Formula, Symmetry, Functional, Result
TiNiP2, Pnma, r²SCAN, 3d orbital population per Ti atom (occupied states) 3.1; occupied Ti 3d band center relative to the Fermi level -2.35 eV; 3d orbital population per Ni atom (occupied states) 8.8; occupied Ni 3d band center relative to the Fermi level -2.57 eV; 3p orbital population per P atom (occupied states) 3.7; occupied P 3p band center relative to the Fermi level -4.12 eV
VRh4Pt4, "I4/mmm, No. 139", r²SCAN, 3d orbital population per V atom (occupied states) 3.7; occupied V 3d band center relative to the Fermi level -2.63 eV; 4d orbital population per Rh atom (occupied states) 8.2; occupied Rh 4d band center relative to the Fermi level -3.03 eV; 5d orbital population per Pt atom (occupied states) 8.9; occupied Pt 5d band center relative to the Fermi level -3.82 eV
MgSbAsO6, P-31c, r²SCAN, 4p orbital population per As atom (occupied states) 1.1; VBM-referenced center of mass of the occupied As 4p partial DOS -5.24 eV; 2p orbital population per O atom (occupied states) 5.0; VBM-referenced center of mass of the occupied O 2p partial DOS -2.49 eV
Ba2Au3Sn5, "C2/c, No. 15", r²SCAN, 5p orbital population per Ba atom (occupied states) 6.0; occupied Ba 5p band center relative to the Fermi level -13.98 eV; 5d orbital population per Au atom (occupied states) 9.7; occupied Au 5d band center relative to the Fermi level -4.92 eV; 5s orbital population per Sn atom (occupied states) 1.6; occupied Sn 5s band center relative to the Fermi level -7.29 eV
C7H16B9N, "Cc, No. 9", r2SCAN+rVV10, 2p orbital population per N atom (occupied states) 3.4; VBM-referenced center of mass of the occupied N 2p partial DOS -7.43 eV
Na4Y3PaSe8, "R-3m, No. 166", r2SCAN+rVV10, 4d orbital population per Y atom (occupied states) 1.8; 6d orbital population per Pa atom (occupied states) 2.4; 5f orbital population per Pa atom (occupied states) 1.9; occupied Pa 5f band center relative to the Fermi level -1.17 eV; 4p orbital population per Se atom (occupied states) 4.8; occupied Se 4p band center relative to the Fermi level -4.07 eV
LaCeCu2O2Se2, "P4mm, No. 99", r²SCAN, 4f orbital population per Ce atom (occupied states) 1.2; VBM-referenced center of mass of the occupied Ce 4f partial DOS -0.53 eV; 3d orbital population per Cu atom (occupied states) 9.8; VBM-referenced center of mass of the occupied Cu 3d partial DOS -3.07 eV; 2p orbital population per O atom (occupied states) 4.7; VBM-referenced center of mass of the occupied O 2p partial DOS -4.71 eV
Sc2FeZn6, C2/m, r²SCAN, 3d orbital population per Sc atom (occupied states) 2.2; occupied Sc 3d band center relative to the Fermi level -1.62 eV; 3d orbital population per Fe atom (occupied states) 6.9; occupied Fe 3d band center relative to the Fermi level -2.52 eV; 3d orbital population per Zn atom (occupied states) 10; occupied Zn 3d band center relative to the Fermi level -7.54 eV
Ba2MgRh4Sn3, "P-4m2, No. 115", r²SCAN, 5p orbital population per Ba atom (occupied states) 6.0; occupied Ba 5p band center relative to the Fermi level -13.38 eV; 4d orbital population per Rh atom (occupied states) 8.7; occupied Rh 4d band center relative to the Fermi level -2.16 eV; 5s orbital population per Sn atom (occupied states) 1.5; occupied Sn 5s band center relative to the Fermi level -7.73 eV
Ba4GeBi4, "P4_2/nmc, No. 137", r2SCAN+rVV10, 5p orbital population per Ba atom (occupied states) 6.0; occupied Ba 5p band center relative to the Fermi level -13.79 eV; 4s orbital population per Ge atom (occupied states) 1.5; occupied Ge 4s band center relative to the Fermi level -8.83 eV; 4p orbital population per Ge atom (occupied states) 2.8; 6s orbital population per Bi atom (occupied states) 1.8
VWNiIr, Pmmm, r²SCAN, 3d orbital population per V atom (occupied states) 3.9; occupied V 3d band center relative to the Fermi level -2.13 eV; 5d orbital population per W atom (occupied states) 5.0; occupied W 5d band center relative to the Fermi level -3.10 eV; 3d orbital population per Ni atom (occupied states) 8.7; occupied Ni 3d band center relative to the Fermi level -2.33 eV
Sr3AtO7, "Cm, No. 8", r²SCAN, 6p orbital population per At atom (occupied states) 1.5; VBM-referenced center of mass of the occupied At 6p partial DOS -5.06 eV; 2p orbital population per O atom (occupied states) 5.0; VBM-referenced center of mass of the occupied O 2p partial DOS -1.63 eV
SrIrGa2, "Pmmn, No. 59", r²SCAN, 5d orbital population per Ir atom (occupied states) 8.2; occupied Ir 5d band center relative to the Fermi level -2.61 eV; 4s orbital population per Ga atom (occupied states) 1.2; occupied Ga 4s band center relative to the Fermi level -6.72 eV; 4p orbital population per Ga atom (occupied states) 2.3; occupied Ga 4p band center relative to the Fermi level -3.28 eV
BaAuAl6, "P4/mmm, No. 123", r²SCAN, 5p orbital population per Ba atom (occupied states) 5.9; occupied Ba 5p band center relative to the Fermi level -13.49 eV; 5d orbital population per Au atom (occupied states) 9.5; occupied Au 5d band center relative to the Fermi level -6.29 eV; 3p orbital population per Al atom (occupied states) 2.3; occupied Al 3p band center relative to the Fermi level -3.25 eV
Cu2TiSn, "P4/mmm, No. 123", r²SCAN, 5p orbital population per Sn atom (occupied states) 3.2; occupied Sn 5p band center relative to the Fermi level -3.55 eV
Ca4Zn, "P-42_1c, No. 114", r²SCAN, 3d orbital population per Zn atom (occupied states) 10; occupied Zn 3d band center relative to the Fermi level -7.20 eV
ScHfIr4Si2, "Amm2, No. 38", r²SCAN, 3d orbital population per Sc atom (occupied states) 1.9; occupied Sc 3d band center relative to the Fermi level -2.33 eV; 5d orbital population per Hf atom (occupied states) 3.1; occupied Hf 5d band center relative to the Fermi level -2.95 eV; 5d orbital population per Ir atom (occupied states) 8.0; occupied Ir 5d band center relative to the Fermi level -3.19 eV
KMgAsO4·6H2O, Pmn21, r2SCAN+rVV10, 4p orbital population per As atom (occupied states) 1.2; VBM-referenced center of mass of the occupied As 4p partial DOS -3.61 eV; 2p orbital population per O atom (occupied states) 5.1; VBM-referenced center of mass of the occupied O 2p partial DOS -2.76 eV
La2In2Ge, "Cmcm, No. 63", r²SCAN, 5d orbital population per La atom (occupied states) 2.1; occupied La 5d band center relative to the Fermi level -1.70 eV; 4f orbital population per La atom (occupied states) 0.1; occupied La 4f band center relative to the Fermi level -1.40 eV; 5s orbital population per In atom (occupied states) 1.0; occupied In 5s band center relative to the Fermi level -6.08 eV
AgInSn, "P1, No. 1", r²SCAN, 5s orbital population per Sn atom (occupied states) 1.6; occupied Sn 5s band center relative to the Fermi level -6.93 eV; 5p orbital population per Sn atom (occupied states) 2.5; occupied Sn 5p band center relative to the Fermi level -3.10 eV
C10H12AgN5O3, "C2/c, No. 15", r2SCAN+rVV10, 4d orbital population per Ag atom (occupied states) 9.8; VBM-referenced center of mass of the occupied Ag 4d partial DOS -2.11 eV; 2p orbital population per C atom (occupied states) 2.8; VBM-referenced center of mass of the occupied C 2p partial DOS -5.42 eV; 2p orbital population per O atom (occupied states) 4.5; VBM-referenced center of mass of the occupied O 2p partial DOS -4.11 eV
NiNb2O6, "P1, No. 1", r2SCAN+U, 3d orbital population per Ni atom (occupied states) 8.2; VBM-referenced center of mass of the occupied Ni 3d partial DOS -2.61 eV; 4d orbital population per Nb atom (occupied states) 2.5; VBM-referenced center of mass of the occupied Nb 4d partial DOS -4.48 eV; 2p orbital population per O atom (occupied states) 4.9; VBM-referenced center of mass of the occupied O 2p partial DOS -3.19 eV
Y3Co3Si7, "Amm2, No. 38", r²SCAN, 4d orbital population per Y atom (occupied states) 2.3; occupied Y 4d band center relative to the Fermi level -3.05 eV; 3d orbital population per Co atom (occupied states) 8.1; occupied Co 3d band center relative to the Fermi level -1.94 eV; 3p orbital population per Si atom (occupied states) 2.8; occupied Si 3p band center relative to the Fermi level -3.89 eV
Ti11Co4In9, Cmmm, r²SCAN, 3d orbital population per Ti atom (occupied states) 2.9; occupied Ti 3d band center relative to the Fermi level -1.65 eV; 3d orbital population per Co atom (occupied states) 7.8; occupied Co 3d band center relative to the Fermi level -2.33 eV; 5s orbital population per In atom (occupied states) 1.1; occupied In 5s band center relative to the Fermi level -6.46 eV
La5Fe3Ga2, I213, r²SCAN, 4s orbital population per Ga atom (occupied states) 1.2; occupied Ga 4s band center relative to the Fermi level -6.38 eV; 4p orbital population per Ga atom (occupied states) 2.3; occupied Ga 4p band center relative to the Fermi level -1.93 eV
Sr3MnN4, "P1, No. 1", r²SCAN, 3d orbital population per Mn atom (occupied states) 5.0; occupied Mn 3d band center relative to the Fermi level -4.48 eV; 2p orbital population per N atom (occupied states) 4.4; occupied N 2p band center relative to the Fermi level -3.08 eV
Pb3U2Se8, "C2/m, No. 12", r2SCAN+rVV10, 4p orbital population per Se atom (occupied states) 4.4; VBM-referenced center of mass of the occupied Se 4p partial DOS -2.00 eV
CaZn3O4, "Cm, No. 8", r²SCAN, 3d orbital population per Zn atom (occupied states) 9.9; VBM-referenced center of mass of the occupied Zn 3d partial DOS -4.37 eV; 2p orbital population per O atom (occupied states) 5.4; VBM-referenced center of mass of the occupied O 2p partial DOS -2.17 eV
Hf2ZrTaN4, P2/m, r²SCAN, 5d orbital population per Hf atom (occupied states) 2.4; occupied Hf 5d band center relative to the Fermi level -5.10 eV; 4d orbital population per Zr atom (occupied states) 2.6; occupied Zr 4d band center relative to the Fermi level -4.35 eV; 5d orbital population per Ta atom (occupied states) 3.4; occupied Ta 5d band center relative to the Fermi level -4.11 eV
C28H26N4O10S2, "P-1, No. 2", r2SCAN+rVV10, 2p orbital population per C atom (occupied states) 2.6; VBM-referenced center of mass of the occupied C 2p partial DOS -5.15 eV; 1s orbital population per H atom (occupied states) 0.6; VBM-referenced center of mass of the occupied H 1s partial DOS -5.84 eV; 2p orbital population per O atom (occupied states) 4.8; VBM-referenced center of mass of the occupied O 2p partial DOS -2.95 eV
LaYIr2Ga2, "P-3m1, No. 164", r²SCAN, 5d orbital population per Ir atom (occupied states) 8.1; occupied Ir 5d band center relative to the Fermi level -2.46 eV; 4s orbital population per Ga atom (occupied states) 1.2; occupied Ga 4s band center relative to the Fermi level -6.85 eV; 4p orbital population per Ga atom (occupied states) 2.1; occupied Ga 4p band center relative to the Fermi level -2.87 eV
C11H11NO5, "P-1, No. 2", r2SCAN+rVV10, 2p orbital population per N atom (occupied states) 1.9; VBM-referenced center of mass of the occupied N 2p partial DOS -7.37 eV